First-principles data

With DFT-PBE, we obtain for a Hg-for-Ga substitution (4-fold site) in Ga1 In1 O3 [#1] (substitution level 1/6) a lattice constant a of 3.278 Å, a unit cell dimension b of 6.578 Å, a lattice constant c of 6.417 Å, an average distance from the dopant site to its 4 nearest neighbors of 2.220 Å and a ΔV/V (per-atom volumes) of 2.500 %.

Calculations on a K-for-Sr substitution in Sr1 Tl1 [#123] (biaxial ε_∥ = +2.4% on (001), doping level 1/16) with DFT-PBEsol yield a substitution energy of 1.0 eV.

Calculations on the (11-20) surface of AlInN2 [R-3m] (9.2 Å film) with DFT-r2SCAN yield a conduction band minimum below the vacuum level of 4.4 eV.

Calculations on Pb1 S1 Se2 Sn2 [#156] with rVV10 (remark: doubtful: it includes the strain energy of another functional's geometry) yield a ΔE_f of -0.5 eV atom⁻¹.

With PBE+D3(BJ), we obtain for a neutral Nb-on-Te antisite defect in Nb1 Se3 Te1 W1 [#156] (24 atoms/cell) an electronic DOS in a window of about ±0.4 eV centered on the Fermi energy of 0.302 states/eV per atom.

Calculations on In3 Ru1 [#136] with DFT-PBEsol yield a calculated band gap E_g of 0.2 eV.

With DFT-PBE, we obtain for the (010) surface of In5GaAs6 [Cm] (6.5 Å film) a surface formation energy of 0.5 J m-2.

Calculations on delta-AuSn(11-20) surface [#194] (4.3 Å thin film) with DFT-PBEsol yield a surface formation energy of 0.7 J m-2.

Calculations on the (001) surface of rutile GeO2 [P42/mnm] (7.2 Å film) with DFT-PBE (remark: doubtful: it includes the strain energy of another functional's geometry) yield a surface formation energy of 2.1 J m-2.

In the lab, bulk Pb1 Se1 (rocksalt, Fm-3m) shows a smallest direct gap of 0.29 eV (300 K, direct). Calculations on a two-dimensional crystal of Pb1 Se1 [#63] (N = 3 layers) with PBE0@PBE yield a calculated E_g^dir of 2.072 eV.

With DFT-r2SCAN, we obtain for the (11-20) surface of Be2YNbSi2 [P-3m1] (5.6 Å film) an electronic DOS in a window of about ±0.2 eV centered on the Fermi energy of 0.468 states/eV per atom.

Calculations on Ge5 Pb2 Si3 [#5] with DFT-r2SCAN yield a ΔE_f of 0.1 eV atom⁻¹.